Computed values

rev-vdW-DF2 predicts that F loss from HfF4* to give HfF3* and F* on the Si-terminated (210) facet of HfSi (axis convention b < c < a) has a TS Hf···F distance (bond cleavage) of 3.46 angstrom, a transition-state imaginary-mode wavenumber with immobile slab atoms, sign dropped of 13 cm-1, a q_Bader(ads) at the TS of -0.50 e and a zero-point energy correction to the forward activation energy of -0.01 eV.